Compound & Space group & Case & Method & Density of states within about 0.2 eV of the Fermi energy [states/eV per atom] \\
\hline
CuLuO3 & R-3c & using the LaCuO3 cell parameters & r²SCAN & 0.267 \\